Calculated properties

According to PBEsol ΔSCF on r2SCAN+rVV10 geometries, a surface N atom (bonded to 2 Si, and to C of the adsorbate; 0.3 Å below the adsorbate-free surface's top heavy atom) beside intact adsorbed acetic acid on bare β-Si3N4(0001) (coverage 0.67 per nm²) (remark: its lab check passed, but had no case like this; the surface is metastable, as it has a lower form; at best metastable, as a reacted form is lower) has an EB(N 1s) (adsorbate-free surface E_vac = 0, calibrated to one experimental line) of 403.90 eV and a N 1s CLS relative to the substrate component of 1.09 eV.